Computed values

[DFT (r2SCAN)] Cu4BrCl3 [No. 215] (remark: doubtful: it includes the strain energy of another functional's geometry): alloy formation enthalpy from the F-43m parent compounds CuBr and CuCl = 2.043 meV/atom